First-principles data

| compound | system | functional | remark | segregation energy relative to an interstitial site in bulk Ir (negative = favorable segregation) [eV] |
|---|---|---|---|---|
| N solute at the Σ9(114)[11̄0] STGB in fcc Ir | preferred interstitial site, areal solute density 1/1.25 nm⁻² | r2SCAN meta-GGA | this method missed its lab check | -1.55 |